According to r2SCAN, a neutral Pt vacancy in IrPtCuAl (F-43m) (32-atom cell, from the pure elements) has an E_f of 1.7 eV.